{"compound": "α-cristobalite SiO2(101) with 4.9 single silanols per nm²", "system": "O atom (in C3H9AlNO; bonded to C and Al; accepting an H bond from O) of the adsorbed product of the step O-AlMe(OiPr)* + NH3 → O-Al(NH2)(OiPr)* + CH4 (earlier: AlMe2(OiPr) monomer binds at O-H and loses Me as CH4), coverage 0.61 per nm²", "method": "r2SCAN ΔSCF on r2SCAN+rVV10 geometries", "remark": "its lab check passed, but had no case like this; the product may have lower forms", "O 1s binding energy (referenced to the vacuum level of the adsorbate-free surface, calibrated to one measured line) [eV]": 536.91, "O 1s BE shift from the substrate signal [eV]": -1.06, "O 1s core-level shift excluding final-state screening, relative to the same line of the substrate [eV]": -0.87, "relaxation contribution to the O 1s chemical shift with respect to the substrate peak [eV]": -0.19}
{"compound": "hydroxylated (1̄11) surface of monoclinic HfO₂ with 2.3 terminal and 2.3 bridging OH groups per nm²", "system": "O atom (bonded to C and Si, and to Hf of the surface; one of 2 alike) of intact adsorbed SiPh(OMe)3, coverage 0.76 × 10¹⁴ cm⁻²", "method": "HSE06 ΔSCF on r2SCAN+rVV10 geometries", "remark": "its lab check passed, but had no case like this", "O 1s binding energy (referenced to the vacuum level of the adsorbate-free surface, calibrated to one measured line) [eV]": 537.60, "O 1s BE shift from the substrate signal [eV]": 2.41}
{"compound": "hydroxyl-covered (0001) face of alpha-Al₂O₃ bearing 15.3 bridged OH groups per square nanometre", "system": "surface O atom (bonded to 2 Al, and to Al of the adsorbate; accepting an H bond from O; level with the adsorbate-free surface's top heavy atom) beside reacted AlMe (turned into CH4Al (with H from the slab, on O)), coverage 0.73 × 10¹⁴ cm⁻²", "method": "r2SCAN ΔSCF on r2SCAN+rVV10 geometries", "remark": "its lab check passed, but had no case like this; other products may be lower", "O 1s binding energy (referenced to the vacuum level of the adsorbate-free surface, calibrated to one measured line) [eV]": 534.15, "O 1s BE shift from the substrate signal [eV]": -0.09, "O 1s core-level shift excluding final-state screening, relative to the same line of the substrate [eV]": -0.40, "relaxation contribution to the O 1s chemical shift with respect to the substrate peak [eV]": 0.31}
{"compound": "amorphous InGaZnO4 with 6.9 OH per nm²", "system": "O atom (in CH4GaO; bonded to H and Ga, and to Ga of the surface) of the adsorbed product of the step O-GaMe2* + H2O → O-GaMe(OH)* + CH4 (earlier: GaMe3 binds at O-H and loses Me as CH4), coverage 0.86 per nm²", "method": "HSE06 ΔSCF on r2SCAN+rVV10 geometries", "remark": "its lab check passed, but had no case like this; one small patch, and a learned potential made the glass; the surface is metastable, as it has a lower form; the product may have lower forms", "O 1s binding energy (referenced to the vacuum level of the adsorbate-free surface, calibrated to one measured line) [eV]": 537.69, "O 1s BE shift from the substrate signal [eV]": 3.16}